## OsZrGe (P-62m, #189)
r2SCAN results
lattice constant a: 6.728 Å
lattice constant c: 3.815 Å